r²SCAN run on LaYAuZn (F-43m) finished: formation enthalpy = -0.58 eV/atom
r²SCAN+U shifted to the HSE06 gap run on MnSeO4 (Pmn2_1) finished: long-wavelength index of refraction = 1.82, high-frequency dielectric constant = 3.31, optical constant n at 589 nm = 1.85, birefringence in the long-wavelength limit = 0.059, Δn(589 nm) = 0.062, reciprocal dispersive power = 40